An interstitial Li atom in tetragonal PbTiO₃ was studied in hybrid DFT (HSE06) (remark: a lower state may be missing; this method missed its lab check), where its highest stable defect charge state equals 1 e and its lowest stable charge state equals 0.00 e.
ZnO (P63mc) with Bi on 2.78% of the Zn sites (1.2×10²¹ cm⁻³) (periodic array of neutral dopants, at the undoped r2SCAN lattice, no spin-orbit coupling) was studied in HSE06 on r2SCAN geometries (remark: this method missed its lab check), where its theoretical change in the gap between the host-like VBM and CBM on doping equals 0.235 eV.